{"formula": "O at the Σ9 (114)[1-10] symmetric tilt boundary in body-centred cubic Mo", "case": "solute in interstitial positions, 4.75 per nm² of boundary area", "xc": "LAK + Landauer transport", "remark": "the same calculation in r2SCAN missed its lab check on pure metals' clean boundaries", "specific resistance added to the clean boundary's [fΩ m²]": 0.191, "specific resistance [fΩ m²]": 1.15, "mean electron reflection probability [%]": 57.6, "Landauer conductance per area [×10¹⁵ S/m²]": 0.5024}
{"formula": "Ta at the Σ11 (113)[1-10] symmetric tilt grain boundary in fcc Cu", "case": "substituting for Cu, 3.14 solute atoms per nm²", "xc": "r2SCAN + Landauer transport", "remark": "this method missed its lab check on pure metals' clean boundaries; may not be converged", "specific resistance added to the clean boundary's [fΩ m²]": 0.842, "specific resistance [fΩ m²]": 0.907, "mean electron reflection probability [%]": 50.7, "Landauer conductance per area [×10¹⁵ S/m²]": 0.5588}